rev-vdW-DF2 run on (001)-oriented PbTe2 surface (Pnnm, no. 58), film thickness 4.7 Å finished: theoretical bandgap energy = 0.91 eV
DFT-HSE06 run on (001)-oriented Fe3C-type Pt3Si surface, film thickness 11.0 Å finished: N(E) within ~0.2 eV of EF = 0.266 states/eV per atom
DFT-HSE06 run on AsKNa2S4 (I-42m, no. 121), neutral As vacancy defect (Vac(As)), 32 atoms/cell finished: theoretical largest energy gap near the Fermi level = 1.010 eV, theoretical E_LUMO − E_HOMO = 0.430 eV, net magnetic moment of the simulation cell (spin only) = 1 μB, largest atomic spin magnetic moment = 0.112 μB
DFT-r2SCAN run on Zr8In2C3N3 (P-3m1), neutral Zr-on-In antisite, 48-atom cell finished: average nearest-neighbor outward relaxation at the defect site = 0.006 angstrom, maximum host-atom displacement = 0.050 angstrom
DFT-r2SCAN run on (10-10)-oriented Ta4W5 surface (P-3m1, no. 164), film thickness 15.7 Å finished: N(E) within ~0.2 eV of EF = 0.798 states/eV per atom
DFT-HSE06 run on Li2EuGeS4 (I-42m), (100) surface, 13.0 Å film (remark: doubtful: it includes the strain energy of another functional's geometry) finished: surface energy per unit area = 0.41 J/m²
DFT-r2SCAN run on As6BGa4In (P-4m2, no. 115), neutral As vacancy defect (Vac(As)) (next to 2 B and 2 Ga), 24 atoms/cell finished: net magnetic moment of the simulation cell (spin only) = 1 μB, largest atomic spin magnetic moment = 0.234 μB
DFT-r2SCAN run on BiBrSr4Te2 (I4/mmm, no. 139) finished: theoretical direct gap Eg,dir = 1.375 eV
PET-MAD-S 1.6 (machine-learned potential) run on BaP2Pt (P2/m, no. 10), neutral Pt antisite on the P site (Pt(P)), 32-atom host supercell, chemical potentials taken from the elemental phases finished: E_f = 0.58 eV
DFT-PBEsol run on (100)-oriented CaGa3Rh surface (I4mm, no. 107), film thickness 10.5 Å finished: N(E) within ~0.2 eV of EF = 0.520 states/eV per atom
DFT-r2SCAN run on (101)-oriented HfNi5Sc4 surface (P4/mmm, no. 123), film thickness 9.2 Å finished: vacuum work function = 3.70 eV
PET-OMAD-S (machine-learned potential) run on La6PtSe5 (C2/m), Zr substituting for La (site 1 of 2), 1 in 18 finished: energy of substitution = 1.47 eV
r2SCAN+SOC run on Li, (0001) film, about 15 Å thick finished: vacuum work function = 3.32 eV
DFT-PBEsol run on IrO6Sc2 (P42/mnm, no. 136) finished: bulk modulus K = 194 GPa
r2SCAN+rVV10 run on (11-20)-oriented Cl6GeKV surface (P312, no. 149), film thickness 9.8 Å finished: magnetic moment = 0.22 Bohr magnetons per atom
DFT-HSE06 run on layered perovskite Sr2RuO4 (I4/mmm), (100) surface, 7.7 Å film finished: vacuum work function = 3.63 eV
DFT-r2SCAN run on ordered WGe0.5Si1.5 (P21/m, no. 11) finished: a-axis lattice constant = 4.564 angstrom, unit-cell parameter b = 4.581 angstrom, c-axis lattice parameter = 7.932 angstrom
N12 run on (110)-oriented ordered InP0.5Sb0.5 surface (Amm2, no. 38), film thickness 3.6 Å finished: vacuum work function = 4.18 eV
r2SCAN+SOC run on Cs2PbF2Cl2 (I4/mmm), (100) surface, 7.3 Å film finished: valence band maximum below the vacuum level = 5.32 eV
DFT-HSE06 run on Sr2Zn2GeSn (P-6m2), (11-20) surface, 4.5 Å film (remark: doubtful: this k-mesh is coarse for a metal) finished: electron affinity = 2.64 eV
DFT-r2SCAN run on Al4BGa3N8 (Cm, no. 8), neutral Al vacancy defect (Vac(Al)) (site 2 of 3), 32 atoms/cell (remark: doubtful: the run may have ended in a false, metastable or unconverged electronic or spin state) finished: theoretical largest energy gap near the Fermi level = 1.472 eV, theoretical E_LUMO − E_HOMO = 0.694 eV
PET-MAD-S 1.6 (machine-learned potential) run on AgCu3Ti2 (P3m1, no. 156), Pd substituting for Ag (Pd(Ag)), sublattice concentration 1/9 finished: energy of substitution = -0.85 eV
r2SCAN+SOC run on (100)-oriented MgNb2S4 surface (Pnnm, no. 58), film thickness 14.3 Å (remark: doubtful: it includes the strain energy of another functional's geometry) finished: surface energy per unit area = 1.60 J/m²
HSEsol run on (010)-oriented Mo3Ti surface (Cmmm, no. 65), film thickness 4.5 Å finished: vacuum work function = 4.69 eV
DFT-r2SCAN run on (101)-oriented AgAu3Cu2 surface (P4/mmm, no. 123), film thickness 10.9 Å finished: N(E) within ~0.2 eV of EF = 0.294 states/eV per atom
DFT-PBEsol run on AlB2-type YB2 (P6/mmm), (10-11) surface, 11.4 Å film finished: N(E) within ~0.2 eV of EF = 0.378 states/eV per atom
DFT-HSE06 run on (11-20)-oriented GaPdSc surface (P-6m2, no. 187), film thickness 6.5 Å finished: theoretical bandgap energy = 0.00 eV
SG4 run on O2ZnZr4 (P21/m, no. 11), neutral Zr antisite on the Zn site (Zr(Zn)), 28 atoms/cell finished: N(E) within ~0.4 eV of EF = 0.521 states/eV per atom
DFT-r2SCAN run on (311)-oriented L12 Co3V surface, film thickness 4.2 Å (remark: doubtful: this method may have relaxed the cell to another structure than the given one) finished: N(E) within ~0.2 eV of EF = 0.804 states/eV per atom, spin polarisation in the vicinity of the Fermi level = -49.80 %, largest atomic spin magnetic moment = 2.109 μB
HISS run on Ta2Nb2Ru (I4/mmm), (001) surface, 16.3 Å film finished: theoretical bandgap energy = 0.00 eV
PBEsol+DMFT run on AgF6KRu (P312, no. 149) finished: maximum PM-phase persistent d-shell moment = 1.872 μB, maximum short-time (τ = 0) d-shell moment = 2.082 μB
DFT-PBEsol run on C3Sc4 (I-43d, no. 220) finished: formation energy from the elements = -0.56 eV/atom